HgZn(SeCN)4 in I-4 was studied in DD-RSH-CAM with spin-orbit coupling, where its theoretical E<sub>g</sub> equals 4.60 eV. Within r²SCAN, RbCu<sub>2</sub>Si in #166 is found to have a theoretical E<sub>g</sub> of 0.00 eV. HgPd<sub>2</sub>Pt<sub>2</sub>S<sub>5</sub> in #15 was studied in r2SCAN+rVV10, where its theoretical E<sub>g</sub> equals 0.79 eV. Within HSE06, K2Al2Sb2O7 in P-3m1 is found to have a theoretical E<sub>g</sub> of 4.52 eV. Within HSE06, KNaCeTeO6 in R3 is found to have a theoretical E<sub>g</sub> of 3.94 eV. Experiment gives Th2Cu (I4/mcm) a band gap of 0 eV (a metal, no gap). Within r²SCAN, Th<sub>2</sub>Cu in #140 is found to have a theoretical E<sub>g</sub> of 0.00 eV. BeGeP<sub>2</sub> in #122 was studied in HSE06, where its theoretical E<sub>g</sub> equals 1.61 eV. Within HSE06, KAgZnAs4 in I-4m2 is found to have a theoretical E<sub>g</sub> of 0.00 eV. Within r²SCAN, NZP-type RbZr<sub>2</sub>(AsO<sub>4</sub>)<sub>3</sub> is found to have a theoretical E<sub>g</sub> of 5.22 eV. Within r²SCAN, In<sub>2</sub>Ga<sub>4</sub>O<sub>9</sub> in #165 is found to have a theoretical E<sub>g</sub> of 2.71 eV. Within HSE06, CsLi(N<sub>3</sub>)<sub>2</sub> in #11 is found to have a theoretical E<sub>g</sub> of 5.33 eV. Within r²SCAN, CaMg(TeO<sub>3</sub>)<sub>2</sub> in #148 is found to have a theoretical E<sub>g</sub> of 2.88 eV.